Calculated properties

r2SCAN meta-GGA run on MgZrF6 (R-3) finished: bulk modulus = 10 GPa